Within r2SCAN, tetragonal La<sub>4</sub>Cu<sub>4</sub>O<sub>4</sub>Se<sub>3</sub>S in P4mm, tetragonal is found to have a strongest Raman line of 64 cm-1, a strongest Raman line percent of area of 33, a strongest Raman line efficiency of 1000 ×10⁻⁹ per cm per sr, a total Raman efficiency of 3200 ×10⁻⁹ per cm per sr and a mean electronic permittivity of 7.01.
Within r2SCAN, triclinic strontium metasilicate (SrSiO<sub>3</sub>) in P-1, triclinic is found to have an isochoric specific heat at 298 K of 0.528 J/(g K).